Simulation summary

β-gallium oxide in C2/m, monoclinic, Li–Hf defect pair (LiGa–HfGa), in its lowest form at each charge / hybrid DFT (HSE06) (remark: its two charges lie on unlike sites or axes; not checked against measurements) / ε(+/0) − E_v 0.86 eV / dε(+1/0)/dP, referenced to the VBM 3 meV/GPa / shift per unit pressure of the (+1/0) trap depth measured from the conduction band edge, E_C − E_T 43 meV/GPa